TiSiO4 (P2), neutral Ti vacancy (site 2 of 2), 36-atom cell, from the pure elements / GGA-PBE / formation enthalpy 16.66 eV
CdHgSe2(11-20) slab (No. 156), 6.5 Å slab / GGA-PBEsol / valence band maximum below the vacuum level 5.67 eV
lithium niobate-type ZnGeO3(11-20) slab, 7.6 Å slab / GGA-PBE / calculated smallest direct gap 1.635 eV
AlN (F-43m) / GGA-PBE / calculated band gap 3.32 eV [lab value: band gap 5.34 eV (zinc blende, indirect)]